CdHfF6 [P-3, #147] was studied in GGA-PBEsol, where its calculated electronic band gap equals 3.76 eV. Within GW (G0W0 from HSE06), InSb3S2Te4 [Pm, #6] is found to have a calculated electronic band gap of 0.73 eV. Within GGA-PBEsol, K3SF [Pm-3m, #221] is found to have a cell volume per atom of 25.0 Å^3/atom. Cu4CdHgI8 [Amm2] was studied in r2SCAN+D3(BJ), where its electron effective mass equals 0.32 m₀.